DFT results

r2SCAN gives the (111) surface of zirconium aluminum germanide ZrAl2Ge (P4/mmm) a work function of 4.21 eV. r2SCAN gives the (201) surface of magnesium hafnium nitride MgHf4N5 (C2/m) a work function of 2.68 eV. r2SCAN predicts that the (210) surface of HfNb2Re intermetallic (Fm-3m) has a work function of 3.89 eV. r2SCAN gives the (312) surface of Co4Al intermetallic (I4/m) a work function of 4.38 eV. r2SCAN predicts that the (150) surface of Ti3MoRe2 intermetallic (Cmmm) has a work function of 3.83 eV. r2SCAN predicts that the (110) surface of Mg2HfIn3 intermetallic (P4/mmm) has a work function of 3.97 eV. r2SCAN gives the (001) surface of La3Cu2 intermetallic (I4/mmm) a work function of 2.99 eV. PBEsol predicts that the (112) surface of scandium nickel silicide Sc2Ni2Si (Immm) (spin polarization neglected) has a work function of 3.88 eV.